Calculated properties

With transition-state theory on rev-vdW-DF2//r2SCAN+rVV10 (no better than guessing on published processes), we obtain for the initial uptake of bis(ethylcyclopentadienyl)ruthenium after the inhibitor (dimethylamino)trimethylsilane (100 Pa; a full layer wherever it stays) on bare Mo(110) vs. methylated a-SiO$_{2}$ as a SiOCH model (2.8 nm⁻² Si-CH$_{3}$, 1.4 nm⁻² OH) (precursor gas at 10 Pa) (remark: this method missed its lab check on sticking probabilities; first steps on ideal surfaces, not a film's selectivity; one patch of a glass that a learned potential made; the slab may have a lower form; this approach missed its lab check on selectivity; uptake on Mo(110) may be too high) a log10(R_Mo(110)/R_SiOCH) for uptake at 150 °C of 16.8, a log10(R_Mo(110)/R_SiOCH) for uptake at 250 °C of 12.5 and a log10(R_Mo(110)/R_SiOCH) for uptake at 350 °C of 9.8.